Computed values

crystal  space group  system  theory  remark  result
Pb2HfTiO6  Pmm2  +1.6% biaxial strain in the (001) plane, other dimensions held  DFT-PBE  without LO-TO splitting  top zone-centre optical mode 692 1/cm
InAl2N3  P3m1  -  DFT-r2SCAN  -  calculated bandgap 1.6 eV